First-principles data

Crystal; Symmetry; Case; Functional; Remark; Result; experiment
Tm5Ru2; C2/c; -; r2SCAN meta-GGA; -; volume 24.2 Å³ per atom; -
CsTi3GaBi4; P6/mmm; -; r2SCAN+rVV10; -; energy of formation -0.33 eV per atom; -
Mg2Ni3O6; C2/m; -; r2SCAN meta-GGA; the magnetic order is undecided; net moment 0.00 μB per atom; -
CsCl-type CaPd; Pm-3m; neutral Pd vacancy; r2SCAN with the RPA's correction; -; energy of a vacancy of Pd with the RPA's correction 1.25 eV; -
NbAl2; Cmmm; -; r2SCAN meta-GGA; -; volume 16.1 Å³ per atom; -
Ba4AgPd2O6Br2; I4/mmm; -; r2SCAN+rVV10; -; net moment 0.00 μB per atom; -
LiLa3SnTe3; Cc; -; r2SCAN+rVV10; -; energy of formation -1.44 eV per atom; -
BaPbTe2; Fd-3m; -; HSE06 hybrid DFT; -; theoretical least direct gap 2.55 eV; -
BaPt2Sn(10-13) slab; P6_3/mmc; -; r2SCAN meta-GGA; -; work function 3.54 eV; -
PbMn15S16; R-3m; -; HSE06 hybrid DFT; -; density 4.40 g/cm³; -
TaPt2(0 1 3) slab; Pnma; -; r2SCAN meta-GGA; -; work function 4.60 eV; -
SrCaW2O8; P-1; -; r2SCAN+U ΔSCF, scaled to measurement; -; estimated energy of Ce³⁺'s lowest 4f-5d absorption 3.67 eV; -
Al4SiO8; P2_1/c; -; r2SCAN meta-GGA; -; theoretical band gap 6.32 eV; Al4SiO8 (mullite, Pbam): band gap = 7.7 eV (single crystal, 2:1-mullite)
Sr2PN3; Cmce; -; r2SCAN+rVV10; -; volume 14.3 Å³ per atom; -
CuInHfS3; Cmcm; -; r2SCAN+rVV10; -; bulk modulus 48 GPa; -
La9Pt26B10(1 0 1) slab; I4/mmm; -; r2SCAN meta-GGA; -; surface energy 1.51 J/m²; -
AgNb3O8; C2/c; -; r2SCAN meta-GGA; -; "density 5.67 g/cm³; energy above competing phases 0 meV/atom; cohesive energy 6.30 eV/atom"; -
Hg2Ta2O7; Imma; -; HSE06 hybrid DFT; -; theoretical band gap 2.01 eV; Hg2Ta2O7 (Fd-3m): band gap = 1.8 eV (n-type electrode)
CsTi28B32O8N8; P3m1; -; r2SCAN+rVV10; -; "elongation of the equilibrium shape 1; flatness of the equilibrium shape 8.13; share of the equilibrium shape on its main form of face 79 %; mean surface energy of the equilibrium shape 0.75 J/m²; sphericity of the equilibrium shape 0.48"; -
CsYMgTe3; Cmcm; -; HSE06 hybrid DFT; -; theoretical band gap 2.40 eV; -
Li8HfO6(0001) slab; R-3; -; r2SCAN meta-GGA; -; surface energy 0.61 J/m²; -
Nb3SiSe6; Pnma; -; r2SCAN+rVV10; -; volume 21.7 Å³ per atom; -
ScSbO3; R-3; -; r2SCAN+rVV10; -; volume 16.1 Å³ per atom; -
TaS; I4_1md; -; r2SCAN+rVV10; -; net moment 0.00 μB per atom; -
MnCo5N2; Cmmm; -; r2SCAN meta-GGA; -; "density 7.77 g/cm³; cohesive energy 4.56 eV/atom; states at Fermi level 0.385 per eV per atom"; -
AgF2; Cmc2_1; -; r2SCAN meta-GGA; -; energy of formation -1.22 eV per atom; AgF2 (Pbca): formation enthalpy = -360 kJ/mol, or -1.244 eV/atom (298 K)
Zr2IrAu3; Amm2; -; r2SCAN meta-GGA; -; "density 14.64 g/cm³; cohesive energy 5.50 eV/atom; states at Fermi level 0.315 per eV per atom"; -
CsLiTe; P4/nmm; -; r2SCAN+rVV10; -; "mean surface energy of the equilibrium shape 0.27 J/m²; share of the equilibrium shape on its main form of face 42 %; flatness of the equilibrium shape 1.83; elongation of the equilibrium shape 1; sphericity of the equilibrium shape 0.87; formation energy of a 5 nm particle -1.190 eV per atom"; -
Cs2InGaF6; R-3m; -; r2SCAN meta-GGA; -; "density 4.50 g/cm³; energy above competing phases 69 meV/atom; cohesive energy 3.95 eV/atom"; -
(H2S)2(As4S4); P-1; -; HSE06 hybrid DFT; -; theoretical band gap 2.81 eV; -
Tc3Ge; P63/mmc; (0001) surface; r2SCAN meta-GGA; -; surface energy 1.59 J/m²; -
Ba3MgAu4; Cmcm; compare: mixture; BEEF-vdW; -; "formation energy in BEEF-vdW -0.757 eV per atom; spread of the formation energy over BEEF-vdW's ensemble 0.174 eV per atom; spread of the energy above the mixture of its competing phases 5 meV per atom; share of the ensemble in which it lies below the mixture of its competing phases 0.00 %"; -